When the gas-phase dissociation InH(NEt2) → InH + NEt2 is calculated with CCSD(T)//ωB97X-D3(BJ) (remark: not checked against measurements), the BDE(0 K) is 1.10 eV.
When the gas-phase dissociation SiCl2(SMe) → SiCl(SMe) + Cl is calculated with B2GP-PLYP-D3(BJ)//ωB97X-D3(BJ) (remark: not checked against measurements), the BDE(0 K) is 2.82 eV.
We ran B2GP-PLYP-D3(BJ)//ωB97X-D3(BJ) on the gas-phase dissociation AlH3(NEtMe2) → AlH3 + NEtMe2 (remark: not checked against measurements) and found that its BDE(0 K) is 1.35 eV.
We ran B2GP-PLYP-D3(BJ)//ωB97X-D3(BJ) on the gas-phase dissociation pyrazine → C4H3N2 (SMILES [c]1cnccn1) + H (remark: not checked against measurements) and found that its BDE(0 K) is 4.55 eV.
We ran B2GP-PLYP-D3(BJ)//ωB97X-D3(BJ) on the gas-phase dissociation GaMe2(SMe) → GaMe(SMe) + CH3 (remark: not checked against measurements) and found that its BDE(0 K) is 3.12 eV.
When the gas-phase dissociation SH(NEt2) → S(NEt2) + H is calculated with r2SCAN-D4//ωB97X-D3(BJ) (remark: not checked against measurements), the BDE(0 K) is 2.75 eV.
We ran B2GP-PLYP-D3(BJ)//ωB97X-D3(BJ) on the gas-phase dissociation NbMe2 → NbMe + CH3 (remark: not checked against measurements) and found that its BDE(0 K) is 2.81 eV.
When the gas-phase fragmentation of Sb(OH) into atomic antimony and OH is calculated with r2SCAN-D4//ωB97X-D3(BJ) (remark: not checked against measurements), the BDE(0 K) is 3.04 eV.
We ran B2GP-PLYP-D3(BJ)//ωB97X-D3(BJ) on the gas-phase dissociation HfF4(OMe2) → HfF3(OMe2) + F (remark: not checked against measurements) and found that its BDE(0 K) is 7.03 eV.
We ran B2GP-PLYP-D3(BJ)//ωB97X-D3(BJ) on the gas-phase dissociation Si(nPr)(OMe)3 → Si(nPr)(OMe)2 + OCH3 (remark: not checked against measurements) and found that its BDE(0 K) is 5.23 eV.
When the gas-phase dissociation SiF3(NHMe) → SiF3 + NHMe is calculated with B2GP-PLYP-D3(BJ)//ωB97X-D3(BJ) (remark: not checked against measurements), the BDE(0 K) is 4.76 eV.
We ran r2SCAN-D4//ωB97X-D3(BJ) on the gas-phase diatomic CoH dissociating to Co + H (remark: not checked against measurements; the double hybrid and the other functionals disagree) and found that its BDE(0 K) is 2.61 eV.
When the gas-phase dissociation SiF4(PMe3) → SiF3(PMe3) + F is calculated with r2SCAN-D4//ωB97X-D3(BJ) (remark: not checked against measurements), the BDE(0 K) is 6.40 eV.
When InH(OH)2(g) dissociating to InH(OH)(g) and OH(g) is calculated with r2SCAN-D4//ωB97X-D3(BJ) (remark: not checked against measurements), the BDE(0 K) is 3.59 eV.
We ran CCSD(T)//ωB97X-D3(BJ) on the gas-phase dissociation AlH2(NEtMe) → AlH2 + NEtMe (remark: not checked against measurements) and found that its BDE(0 K) is 4.10 eV.
We ran B2GP-PLYP-D3(BJ)//ωB97X-D3(BJ) on the gas-phase dissociation SbHBr → SbBr + H (remark: not checked against measurements) and found that its BDE(0 K) is 2.41 eV.
When the reaction SiH2FBr(g) → SiH2Br(g) + F(g) is calculated with r2SCAN-D4//ωB97X-D3(BJ) (remark: not checked against measurements), the BDE(0 K) is 6.35 eV.
When the gas-phase dissociation GeHMe → GeMe + H is calculated with ωB97M-V//ωB97X-D3(BJ) (remark: not checked against measurements), the BDE(0 K) is 2.88 eV.
We ran B2GP-PLYP-D3(BJ)//ωB97X-D3(BJ) on the gas-phase dissociation Se(OH)(OiPr) → Se(OH) + OiPr (remark: not checked against measurements) and found that its BDE(0 K) is 2.52 eV.
When the gas-phase dissociation Si(NH2)(OMe)3 → Si(NH2)(OMe)2 + OCH3 is calculated with ωB97M-V//ωB97X-D3(BJ) (remark: not checked against measurements), the BDE(0 K) is 5.32 eV.
When the gas-phase dissociation InBr3(NCMe) → InBr2(NCMe) + Br (NCMe: acetonitrile) is calculated with ωB97M-V//ωB97X-D3(BJ) (remark: not checked against measurements), the BDE(0 K) is 3.37 eV.
We ran r2SCAN-D4//ωB97X-D3(BJ) on the gas-phase dissociation Si(NH2)(NMe2) → Si(NH2) + NMe2 (remark: not checked against measurements) and found that its BDE(0 K) is 3.48 eV.
When the reaction InH2(NiPr2)(g) → InH(NiPr2)(g) + H(g) is calculated with B2GP-PLYP-D3(BJ)//ωB97X-D3(BJ) (remark: not checked against measurements), the BDE(0 K) is 2.93 eV.
We ran r2SCAN-D4//ωB97X-D3(BJ) on the reaction VBr2(g) → VBr(g) + Br(g) (remark: not checked against measurements) and found that its BDE(0 K) is 4.12 eV.
When the reaction AlCl2(NH3)(g) → AlCl(NH3)(g) + Cl(g) is calculated with B2GP-PLYP-D3(BJ)//ωB97X-D3(BJ) (remark: not checked against measurements), the BDE(0 K) is 3.71 eV.
We ran ωB97M-V//ωB97X-D3(BJ) on the gas-phase dissociation Nb(NEt2)3 → Nb(NEt2)2 + NEt2 (remark: not checked against measurements) and found that its BDE(0 K) is 3.30 eV.
We ran r2SCAN-D4//ωB97X-D3(BJ) on the gas-phase dissociation SiMe2I → SiMeI + CH3 (remark: not checked against measurements) and found that its BDE(0 K) is 2.50 eV.
When YCl3(OH2)(g) dissociating to YCl3(g) and H2O(g) is calculated with PBE0-D3(BJ)//ωB97X-D3(BJ) (remark: not checked against measurements), the BDE(0 K) is 1.15 eV.
When Zn(CF3)2(g) dissociating to Zn(CF3)(g) and CF3(g) is calculated with ωB97M-V//ωB97X-D3(BJ) (remark: not checked against measurements), the BDE(0 K) is 3.11 eV.
We ran ωB97M-V//ωB97X-D3(BJ) on the reaction C2H5(g) → CH3CH(g) + H(g) (parent molecule: ethyl radical) (remark: not checked against measurements; a ground state's spin is unsure) and found that its BDE(0 K) is 4.59 eV.
When the gas-phase dissociation SbOCl → SbCl + O is calculated with B2GP-PLYP-D3(BJ)//ωB97X-D3(BJ) (remark: not checked against measurements), the BDE(0 K) is 4.53 eV.
We ran r2SCAN-D4//ωB97X-D3(BJ) on the reaction ZnHCl(g) → ZnH(g) + Cl(g) (remark: not checked against measurements) and found that its BDE(0 K) is 4.60 eV.